DFT results

| Compound | Space group | Case | Method | Remark | Highest phonon wavenumber at q = 0 (without LO–TO splitting) [cm-1] |
|---|---|---|---|---|---|
| orthorhombic WSiC$_2$ | Pmn2$_1$ | - | MACE-MPA-0 (machine-learned potential) | without LO-TO splitting | 669 |
| Co2N | Pnnm | +1.8% shear strain between [001] and [100] | PET-OMAD-S (machine-learned potential) | without LO-TO splitting | 651 |
| monoclinic WMo$_2$S$_4$Te$_2$ | Cm | +2% [010] uniaxial strain | PET-OMat-S+D3(BJ) (machine-learned potential) | without LO-TO splitting | 428 |
| In3NbS4 | I-43m | - | PET-OMAD-S (machine-learned potential) | without LO-TO splitting | 415 |
| tetragonal Ba$_3$Ca$_2$Bi$_2$O$_2$ | P$\bar{4}$m2 | - | GGA-PBEsol | without LO-TO splitting | 364 |
| rhombohedral Pb$_3$GeO$_6$ | R$\bar{3}$ | - | GGA-PBEsol | without LO-TO splitting | 636 |
| BeHgS2 | Cm | - | GGA-PBEsol | without LO-TO splitting | 555 |
| Mo2GaC MAX phase | P63/mmc | +2% biaxial strain in the (0001) plane, other dimensions held | GGA-PBEsol | without LO-TO splitting | 593 |
| In2GaAlP4 | Pm | -2% uniaxial strain along [010] | GFN1-xTB (tight binding) | without LO-TO splitting | 382 |
| rhombohedral RuNi | R$\bar{3}$m | - | CHGNet 0.3.0 (machine-learned potential) | without LO-TO splitting | 202 |
| tetragonal Pb$_2$SnS$_2$Se | I4/mmm | - | PET-MAD-S 1.6 (machine-learned potential) | without LO-TO splitting | 178 |
| cubic CaRuPdIn | F$\bar{4}$3m | - | HSE | without LO-TO splitting | 231 |